Calculated properties

amorphous SiO2 with 4.1 OH per nm², reaction O-H* + Ru(chd)(CO)3 → O-Ru(CO)3(chd·H)* (Ru(chd)(CO)3 = tricarbonyl(1,3-cyclohexadiene)ruthenium) at a full inhibitor layer of acetic acid (bound by AcOH + OH* → C2H3O2* + H2O; 3.4 per nm²), 1.45 nm² cell, gas at 10 Pa by transition-state theory on rev-vdW-DF2//r2SCAN+rVV10 (remark: not checked against measurements; one patch of a glass that a learned potential made; the slab has a lower form; with estimated vibrations) → log10(k/s⁻¹) from the adsorbed state at 250 °C -16.8